Computed values

Ca2Ir2Si (C2/c), r2SCAN structure, axes b < c < a by r²SCAN+SOC + Boltzmann transport with a constant mean free path (remark: not checked against measurements) => three-axis average of the transverse orbital MR at a field-mean free path product of 100 T nm 1.3 %, three-axis average of the transverse orbital MR at a field-mean free path product of 1000 T nm 45 %, longitudinal orbital MR (three-axis average, field × mean free path = 100 T nm) 0.78 %, longitudinal orbital MR (three-axis average, field × mean free path = 1000 T nm) 25 %
Pt2LuSi (#62), r2SCAN-relaxed structure, c < b < a by PBEsol + Boltzmann transport with a constant mean free path (remark: not checked against measurements) => three-axis average of the transverse orbital MR at a field-mean free path product of 100 T nm 1.8 %, three-axis average of the transverse orbital MR at a field-mean free path product of 1000 T nm 45 %, longitudinal orbital MR (three-axis average, field × mean free path = 100 T nm) 1.2 %, longitudinal orbital MR (three-axis average, field × mean free path = 1000 T nm) 33 %
In2Au2Ba (#62), r2SCAN-relaxed structure, b < a < c by r²SCAN+SOC + Boltzmann transport with a constant mean free path (remark: not checked against measurements) => three-axis average of the transverse orbital MR at a field-mean free path product of 100 T nm 6.9 %, three-axis average of the transverse orbital MR at a field-mean free path product of 1000 T nm 140 %, longitudinal orbital MR (three-axis average, field × mean free path = 100 T nm) 2.3 %, longitudinal orbital MR (three-axis average, field × mean free path = 1000 T nm) 29 %
PtNbSi (#62), r2SCAN-relaxed structure, b < a < c by LAK + Boltzmann transport with a constant mean free path (remark: not checked against measurements) => three-axis average of the transverse orbital MR at a field-mean free path product of 100 T nm 2.7 %, three-axis average of the transverse orbital MR at a field-mean free path product of 1000 T nm 75 %, longitudinal orbital MR (three-axis average, field × mean free path = 100 T nm) 1.8 %, longitudinal orbital MR (three-axis average, field × mean free path = 1000 T nm) 34 %
In2Au4K (#140), r2SCAN lattice parameters and atomic positions by PBEsol + Boltzmann transport with a constant mean free path (remark: not checked against measurements) => three-axis average of the transverse orbital MR at a field-mean free path product of 100 T nm 7.8 %, three-axis average of the transverse orbital MR at a field-mean free path product of 1000 T nm 110 %, longitudinal orbital MR (three-axis average, field × mean free path = 100 T nm) 4.5 %, longitudinal orbital MR (three-axis average, field × mean free path = 1000 T nm) 48 %
A15 InNb3, r2SCAN lattice parameters and atomic positions by HSE06 + Boltzmann transport with a constant mean free path (remark: not checked against measurements; the lattice has imaginary phonons at 295 K in one or more functionals) => three-axis average of the transverse orbital MR at a field-mean free path product of 100 T nm 2.2 %, three-axis average of the transverse orbital MR at a field-mean free path product of 1000 T nm 57 %, longitudinal orbital MR (three-axis average, field × mean free path = 100 T nm) 0.77 %, longitudinal orbital MR (three-axis average, field × mean free path = 1000 T nm) 8.3 %
PdTa (#129), r2SCAN lattice parameters and atomic positions by r²SCAN + Boltzmann transport with a constant mean free path (remark: not checked against measurements) => three-axis average of the transverse orbital MR at a field-mean free path product of 100 T nm 0.66 %, three-axis average of the transverse orbital MR at a field-mean free path product of 1000 T nm 26 %, longitudinal orbital MR (three-axis average, field × mean free path = 100 T nm) 0.23 %, longitudinal orbital MR (three-axis average, field × mean free path = 1000 T nm) 10 %
perovskite AlTi3C, r2SCAN lattice parameters and atomic positions by LAK + Boltzmann transport with a constant mean free path (remark: not checked against measurements; the lattice has imaginary phonons at 295 K in one or more functionals) => three-axis average of the transverse orbital MR at a field-mean free path product of 100 T nm 0.22 %, three-axis average of the transverse orbital MR at a field-mean free path product of 1000 T nm 15 %, longitudinal orbital MR (three-axis average, field × mean free path = 100 T nm) 0.026 %, longitudinal orbital MR (three-axis average, field × mean free path = 1000 T nm) 1.0 %
BaPt4Ge12 (Im-3), r2SCAN structure by r²SCAN + Boltzmann transport with a constant mean free path (remark: not checked against measurements) => three-axis average of the transverse orbital MR at a field-mean free path product of 100 T nm 5.4 %, three-axis average of the transverse orbital MR at a field-mean free path product of 1000 T nm 120 %, longitudinal orbital MR (three-axis average, field × mean free path = 100 T nm) 2.5 %, longitudinal orbital MR (three-axis average, field × mean free path = 1000 T nm) 35 %
Heusler InAg2Y, r2SCAN lattice parameters and atomic positions by r²SCAN + Boltzmann transport with a constant mean free path (remark: not checked against measurements) => three-axis average of the transverse orbital MR at a field-mean free path product of 100 T nm 1.7 %, three-axis average of the transverse orbital MR at a field-mean free path product of 1000 T nm 54 %, longitudinal orbital MR (three-axis average, field × mean free path = 100 T nm) 1.0 %, longitudinal orbital MR (three-axis average, field × mean free path = 1000 T nm) 16 %
CoMo3B3 (#63), crystal structure from r²SCAN, cell edges a, b, c in order of increasing length by LAK + Boltzmann transport with a constant mean free path (remark: not checked against measurements) => three-axis average of the transverse orbital MR at a field-mean free path product of 100 T nm 3.9 %, three-axis average of the transverse orbital MR at a field-mean free path product of 1000 T nm 81 %, longitudinal orbital MR (three-axis average, field × mean free path = 100 T nm) 2.0 %, longitudinal orbital MR (three-axis average, field × mean free path = 1000 T nm) 28 %
B11 AuTi (#129), r2SCAN lattice parameters and atomic positions by r²SCAN+SOC + Boltzmann transport with a constant mean free path (remark: not checked against measurements) => three-axis average of the transverse orbital MR at a field-mean free path product of 100 T nm 0.66 %, three-axis average of the transverse orbital MR at a field-mean free path product of 1000 T nm 22 %, longitudinal orbital MR (three-axis average, field × mean free path = 100 T nm) 0.13 %, longitudinal orbital MR (three-axis average, field × mean free path = 1000 T nm) 4.0 %
Ga3PdSr (#63), r2SCAN-optimized geometry with lattice parameters c < a < b by PBEsol + Boltzmann transport with a constant mean free path (remark: not checked against measurements) => three-axis average of the transverse orbital MR at a field-mean free path product of 100 T nm 2.8 %, three-axis average of the transverse orbital MR at a field-mean free path product of 1000 T nm 55 %, longitudinal orbital MR (three-axis average, field × mean free path = 100 T nm) 1.6 %, longitudinal orbital MR (three-axis average, field × mean free path = 1000 T nm) 25 %
TlLu3C (#221), r2SCAN lattice parameters and atomic positions by HSE06 + Boltzmann transport with a constant mean free path (remark: not checked against measurements; its Fermi surface is small, so slight doping could change this greatly) => three-axis average of the transverse orbital MR at a field-mean free path product of 100 T nm 7.8 %, three-axis average of the transverse orbital MR at a field-mean free path product of 1000 T nm 230 %, longitudinal orbital MR (three-axis average, field × mean free path = 100 T nm) 2.2 %, longitudinal orbital MR (three-axis average, field × mean free path = 1000 T nm) 17 %
β-PbLi (#221), r2SCAN lattice parameters and atomic positions by r²SCAN+SOC + Boltzmann transport with a constant mean free path (remark: not checked against measurements; the lattice has imaginary phonons at 295 K in one or more functionals) => three-axis average of the transverse orbital MR at a field-mean free path product of 100 T nm 1.1 %, three-axis average of the transverse orbital MR at a field-mean free path product of 1000 T nm 31 %, longitudinal orbital MR (three-axis average, field × mean free path = 100 T nm) 0.43 %, longitudinal orbital MR (three-axis average, field × mean free path = 1000 T nm) 7.5 %
SnCuLu (#194), r2SCAN lattice parameters and atomic positions by r²SCAN + Boltzmann transport with a constant mean free path (remark: not checked against measurements) => three-axis average of the transverse orbital MR at a field-mean free path product of 100 T nm 1.2 %, three-axis average of the transverse orbital MR at a field-mean free path product of 1000 T nm 43 %, longitudinal orbital MR (three-axis average, field × mean free path = 100 T nm) 0.32 %, longitudinal orbital MR (three-axis average, field × mean free path = 1000 T nm) 6.9 %
CuNb4Si (#124), r2SCAN lattice parameters and atomic positions by r²SCAN+SOC + Boltzmann transport with a constant mean free path (remark: not checked against measurements) => three-axis average of the transverse orbital MR at a field-mean free path product of 100 T nm 3.2 %, three-axis average of the transverse orbital MR at a field-mean free path product of 1000 T nm 60 %, longitudinal orbital MR (three-axis average, field × mean free path = 100 T nm) 1.1 %, longitudinal orbital MR (three-axis average, field × mean free path = 1000 T nm) 17 %
HfGeTe (P4/nmm), r2SCAN structure by LAK + Boltzmann transport with a constant mean free path (remark: not checked against measurements) => three-axis average of the transverse orbital MR at a field-mean free path product of 100 T nm 3.6 %, three-axis average of the transverse orbital MR at a field-mean free path product of 1000 T nm 110 %, longitudinal orbital MR (three-axis average, field × mean free path = 100 T nm) 3.1 %, longitudinal orbital MR (three-axis average, field × mean free path = 1000 T nm) 58 %
WY3B7 (#63), at the r2SCAN equilibrium geometry, lattice constants ordered a < c < b by HSE06 + Boltzmann transport with a constant mean free path (remark: not checked against measurements) => three-axis average of the transverse orbital MR at a field-mean free path product of 100 T nm 8.0 %, three-axis average of the transverse orbital MR at a field-mean free path product of 1000 T nm 220 %, longitudinal orbital MR (three-axis average, field × mean free path = 100 T nm) 3.9 %, longitudinal orbital MR (three-axis average, field × mean free path = 1000 T nm) 43 %
YRh3Si2 (Imma), r2SCAN structure, axes c < a < b by LAK + Boltzmann transport with a constant mean free path (remark: not checked against measurements) => three-axis average of the transverse orbital MR at a field-mean free path product of 100 T nm 2.1 %, three-axis average of the transverse orbital MR at a field-mean free path product of 1000 T nm 70 %, longitudinal orbital MR (three-axis average, field × mean free path = 100 T nm) 0.79 %, longitudinal orbital MR (three-axis average, field × mean free path = 1000 T nm) 14 %
Ru8La3B6 (#69), crystal structure from r²SCAN, cell edges a, b, c in order of increasing length by HSE06 + Boltzmann transport with a constant mean free path (remark: not checked against measurements) => three-axis average of the transverse orbital MR at a field-mean free path product of 100 T nm 3.0 %, three-axis average of the transverse orbital MR at a field-mean free path product of 1000 T nm 69 %, longitudinal orbital MR (three-axis average, field × mean free path = 100 T nm) 1.0 %, longitudinal orbital MR (three-axis average, field × mean free path = 1000 T nm) 16 %
NiSc3Si3 (#12), r2SCAN-relaxed structure, b < a < c by LAK + Boltzmann transport with a constant mean free path (remark: not checked against measurements) => three-axis average of the transverse orbital MR at a field-mean free path product of 100 T nm 1.9 %, three-axis average of the transverse orbital MR at a field-mean free path product of 1000 T nm 46 %, longitudinal orbital MR (three-axis average, field × mean free path = 100 T nm) 1.1 %, longitudinal orbital MR (three-axis average, field × mean free path = 1000 T nm) 28 %
SrNi4Sn2 (I4/mcm), r2SCAN structure by r²SCAN+SOC + Boltzmann transport with a constant mean free path (remark: not checked against measurements) => three-axis average of the transverse orbital MR at a field-mean free path product of 100 T nm 3.1 %, three-axis average of the transverse orbital MR at a field-mean free path product of 1000 T nm 55 %, longitudinal orbital MR (three-axis average, field × mean free path = 100 T nm) 1.5 %, longitudinal orbital MR (three-axis average, field × mean free path = 1000 T nm) 24 %
Pt3Bi2S2 (I213), r2SCAN structure by LAK + Boltzmann transport with a constant mean free path (remark: not checked against measurements) => three-axis average of the transverse orbital MR at a field-mean free path product of 100 T nm 1.3 %, three-axis average of the transverse orbital MR at a field-mean free path product of 1000 T nm 50 %, longitudinal orbital MR (three-axis average, field × mean free path = 100 T nm) 0.63 %, longitudinal orbital MR (three-axis average, field × mean free path = 1000 T nm) 21 %